compound	symmetry	functional	states at the Fermi level [per eV per atom]
orthorhombic Sn2PdIr	#26	DFT (r2SCAN)	0.26
Sc4RhZn	F-43m	DFT (r2SCAN)	0.95